crystal  symmetry  case  theory  remark  result
Zr2PbC  P63/mmc  r2SCAN structure  r2SCAN with spin–orbit coupling  -  product ρλ of resistivity and mean free path (constant mean free path, along a) 11.0 ×10⁻¹⁶ Ω m²; product ρλ of resistivity and mean free path (constant mean free path, along c) 47.2 ×10⁻¹⁶ Ω m²; product ρλ of resistivity and mean free path (constant mean free path, from the conductivity's mean over directions) 14.8 ×10⁻¹⁶ Ω m²
CaCu2Si2  No. 139  -  TASK  not checked against measurements  product ρλ of resistivity and mean free path (constant mean free path, along a) 14.0 ×10⁻¹⁶ Ω m²; product ρλ of resistivity and mean free path (constant mean free path, along c) 10.1 ×10⁻¹⁶ Ω m²; product ρλ of resistivity and mean free path (constant mean free path, averaged over directions) 12.4 ×10⁻¹⁶ Ω m²
SrMgIn3  I-4m2  r2SCAN structure  LAK  -  product ρλ of resistivity and mean free path (constant mean free path, along a) 20.5 ×10⁻¹⁶ Ω m²; product ρλ of resistivity and mean free path (constant mean free path, along c) 51.0 ×10⁻¹⁶ Ω m²; product ρλ of resistivity and mean free path (constant mean free path, from the conductivity's mean over directions) 25.6 ×10⁻¹⁶ Ω m²
TiReSi  No. 189  geometry optimized at the r²SCAN level  GGA-PBEsol  -  product ρλ of resistivity and mean free path (constant mean free path, along a) 61.8 ×10⁻¹⁶ Ω m²; product ρλ of resistivity and mean free path (constant mean free path, along c) 19.4 ×10⁻¹⁶ Ω m²; product ρλ of resistivity and mean free path (constant mean free path, from the conductivity's mean over directions) 35.8 ×10⁻¹⁶ Ω m²
TaNi2Te3  No. 11  crystal structure from r2SCAN, cell edges b, a, c in order of increasing length  HSE  without dispersion, so weakly bound layers or chains may lie too far apart  product ρλ of resistivity and mean free path (constant mean free path, from the conductivity's mean over directions) 40.6 ×10⁻¹⁶ Ω m²
YCI  No. 12  crystal structure from r2SCAN, cell edges b, a, c in order of increasing length  r²SCAN  without dispersion, so weakly bound layers or chains may lie too far apart  product ρλ of resistivity and mean free path (constant mean free path, from the conductivity's mean over directions) 36.4 ×10⁻¹⁶ Ω m²
Re3B  No. 63  structure optimized with r2SCAN, axes chosen so that b > c > a  LAK  -  product ρλ of resistivity and mean free path (constant mean free path, along a) 7.31 ×10⁻¹⁶ Ω m²; product ρλ of resistivity and mean free path (constant mean free path, along b) 16.8 ×10⁻¹⁶ Ω m²; product ρλ of resistivity and mean free path (constant mean free path, along c) 8.13 ×10⁻¹⁶ Ω m²; product ρλ of resistivity and mean free path (constant mean free path, from the conductivity's mean over directions) 9.39 ×10⁻¹⁶ Ω m²
Nb5Ge3  No. 140  geometry optimized at the r²SCAN level  r2SCAN with spin–orbit coupling  -  product ρλ of resistivity and mean free path (constant mean free path, along a) 22.3 ×10⁻¹⁶ Ω m²; product ρλ of resistivity and mean free path (constant mean free path, along c) 27.9 ×10⁻¹⁶ Ω m²; product ρλ of resistivity and mean free path (constant mean free path, from the conductivity's mean over directions) 23.9 ×10⁻¹⁶ Ω m²
V2AlC MAX phase  -  -  TASK  not checked against measurements  product ρλ of resistivity and mean free path (constant mean free path, along a) 8.78 ×10⁻¹⁶ Ω m²; product ρλ of resistivity and mean free path (constant mean free path, along c) 31.2 ×10⁻¹⁶ Ω m²; product ρλ of resistivity and mean free path (constant mean free path, averaged over directions) 11.5 ×10⁻¹⁶ Ω m²
CaNi2Ge2  No. 139  -  LAK  not checked against measurements  product ρλ of resistivity and mean free path (constant mean free path, along a) 9.05 ×10⁻¹⁶ Ω m²; product ρλ of resistivity and mean free path (constant mean free path, along c) 11.7 ×10⁻¹⁶ Ω m²; product ρλ of resistivity and mean free path (constant mean free path, averaged over directions) 9.78 ×10⁻¹⁶ Ω m²
B2 ScRu  -  geometry optimized at the r²SCAN level  HSE  -  product ρλ of resistivity and mean free path (constant mean free path) 7.26 ×10⁻¹⁶ Ω m²
AuTlSb  No. 33  structure optimized with r2SCAN, axes chosen so that b > a > c  GGA-PBEsol  without dispersion, so weakly bound layers or chains may lie too far apart  product ρλ of resistivity and mean free path (constant mean free path, along a) 82.7 ×10⁻¹⁶ Ω m²; product ρλ of resistivity and mean free path (constant mean free path, along b) 37.2 ×10⁻¹⁶ Ω m²; product ρλ of resistivity and mean free path (constant mean free path, along c) 68.4 ×10⁻¹⁶ Ω m²; product ρλ of resistivity and mean free path (constant mean free path, from the conductivity's mean over directions) 56.0 ×10⁻¹⁶ Ω m²
LaNiP  No. 194  geometry optimized at the r²SCAN level  GGA-PBEsol  -  product ρλ of resistivity and mean free path (constant mean free path, along a) 19.2 ×10⁻¹⁶ Ω m²; product ρλ of resistivity and mean free path (constant mean free path, along c) 68.5 ×10⁻¹⁶ Ω m²; product ρλ of resistivity and mean free path (constant mean free path, from the conductivity's mean over directions) 25.3 ×10⁻¹⁶ Ω m²
B2 ScRh  -  geometry optimized at the r²SCAN level  LAK  -  product ρλ of resistivity and mean free path (constant mean free path) 19.4 ×10⁻¹⁶ Ω m²
β-MoB  No. 63  structure optimized with r2SCAN, axes chosen so that b > a > c  HSE  -  product ρλ of resistivity and mean free path (constant mean free path, along a) 9.91 ×10⁻¹⁶ Ω m²; product ρλ of resistivity and mean free path (constant mean free path, along b) 8.34 ×10⁻¹⁶ Ω m²; product ρλ of resistivity and mean free path (constant mean free path, along c) 5.53 ×10⁻¹⁶ Ω m²; product ρλ of resistivity and mean free path (constant mean free path, from the conductivity's mean over directions) 7.47 ×10⁻¹⁶ Ω m²
LaNi2AsN  No. 63  structure optimized with r2SCAN, axes chosen so that b > c > a  LAK  -  product ρλ of resistivity and mean free path (constant mean free path, along a) 12.9 ×10⁻¹⁶ Ω m²; product ρλ of resistivity and mean free path (constant mean free path, along b) 19.7 ×10⁻¹⁶ Ω m²; product ρλ of resistivity and mean free path (constant mean free path, along c) 13.4 ×10⁻¹⁶ Ω m²; product ρλ of resistivity and mean free path (constant mean free path, from the conductivity's mean over directions) 14.8 ×10⁻¹⁶ Ω m²